trigonal Hf2Ta intermetallic (space group P3m1) by LDA -> ΔHf 0.1 eV atom⁻¹
rhombohedral bismuth ruthenium titanium oxide Bi2RuTiO6 (space group R-3) by MACE-MPA-0 (machine-learned potential) -> ΔHf -1.7 eV atom⁻¹